First-principles data

Formula & System & Functional & Remark & Harmonic wavenumber [cm^-1] & Harmonic frequency ω of the deuterated analog (D for H) [cm^-1] \\
\hline
OH-terminated α-cristobalite SiO2(101) with 4.9 single Si-OH groups per nm² & band of the antisymmetric Mo-Cl stretch of Cl bonded to Mo (one mode per cell) at the reacting site before the step O-MoCl4* + BEt3 → O-MoEtCl3* + BEt2Cl (earlier: MoCl5 binds at O-H and loses Cl as HCl), 1.6 nm² cell & r2SCAN+rVV10 & such values missed their lab check in r2SCAN+rVV10; less sure, as it couples to atoms that were held & 429 & 435 \\